PBE0-D3(BJ) run on the gas-phase reaction AsH2(SH) → AsH2 + SH finished: As-S bond length to the leaving ligand in the reactant = 2.244 angstrom, total Mayer-Wiberg bond order to the leaving ligand = 1.00, relaxed force constant of the bond that breaks = 206 N/m, Bader charge of the leaving ligand in the reactant = -0.32 e, electronic dissociation energy to unrelaxed fragments = 269 kJ mol⁻¹
PBE0-D3(BJ) run on gas-phase reaction AsCl2(SH) → AsCl2 + SH finished: As-S bond length to the leaving ligand in the reactant = 2.230 angstrom, total Mayer-Wiberg bond order to the leaving ligand = 1.02, relaxed force constant of the bond that breaks = 203 N/m, Bader charge of the leaving ligand in the reactant = -0.27 e, electronic dissociation energy to unrelaxed fragments = 254 kJ mol⁻¹